First-principles data

formula  case  theory  remark  total electron impact ionisation cross-section at 70 eV [Å²]  total electron impact ionisation cross-section at 100 eV [Å²]  total electron impact ionisation cross-section at 200 eV [Å²]  total electron impact ionisation cross-section at 500 eV [Å²]  total electron impact ionisation cross-section at 1000 eV [Å²]
gaseous ZrCl2I  name: dichloroiodozirconium  binary-encounter-Bethe (BEB) theory on G0W0 levels//ωB97X-D3(BJ)  not checked against measurements  16.8  15.7  11.8  6.67  3.98
gaseous Y(OH)(OiPr)2  name: hydroxodiisopropoxoyttrium  binary-encounter-Bethe (BEB) theory on G0W0 levels//ωB97X-D3(BJ)  not checked against measurements  28.4  27.9  22.5  13.4  8.15
gaseous SbS2  name: antimony disulfide  binary-encounter-Bethe (BEB) theory on G0W0 levels//ωB97X-D3(BJ)  not checked against measurements  12.7  11.6  8.38  4.57  2.68
gaseous Fe(CO)3(PF3)  name: tricarbonyl(trifluorophosphine)iron  binary-encounter-Bethe (BEB) theory on Hartree-Fock orbitals with an ωB97M-V threshold  not checked against measurements; its ionization threshold is unsure; a ground state's spin is unsure  14.3  15.2  13.8  9.11  5.80
gaseous SeH(NCO)  name: hydrido(isocyanato)selenium  binary-encounter-Bethe (BEB) theory on G0W0 levels//ωB97X-D3(BJ)  not checked against measurements  8.97  8.81  7.10  4.22  2.57
gaseous In(CF3)  name: (trifluoromethyl)indium  binary-encounter-Bethe (BEB) theory on G0W0 levels//ωB97X-D3(BJ)  not checked against measurements  9.19  9.60  8.61  5.65  3.60
gaseous Pt(CO)2  name: dicarbonylplatinum  binary-encounter-Bethe (BEB) theory on G0W0 levels//ωB97X-D3(BJ)  not checked against measurements  13.3  13.2  10.9  6.64  4.09
gaseous AsH2(NHMe)  name: (methylamino)arsine  binary-encounter-Bethe (BEB) theory on G0W0 levels//ωB97X-D3(BJ)  not checked against measurements  10.6  10.1  7.74  4.42  2.65
gaseous Sb(CF3)  name: (trifluoromethyl)antimony  binary-encounter-Bethe (BEB) theory on G0W0 levels//ωB97X-D3(BJ)  not checked against measurements  9.14  9.19  7.75  4.84  3.02
gaseous Zn(O2CH)  name: (formato)zinc  binary-encounter-Bethe (BEB) theory on G0W0 levels//ωB97X-D3(BJ)  not checked against measurements  7.92  8.15  7.27  4.86  3.15
gaseous MnH(CO)4  name: tetracarbonylhydridomanganese  binary-encounter-Bethe (BEB) theory on G0W0 levels//ωB97X-D3(BJ)  not checked against measurements  15.9  16.4  14.2  9.05  5.68
gaseous GaMeCl  name: chloro(methyl)gallium  binary-encounter-Bethe (BEB) theory on G0W0 levels//ωB97X-D3(BJ)  not checked against measurements  10.0  9.64  7.67  4.66  2.91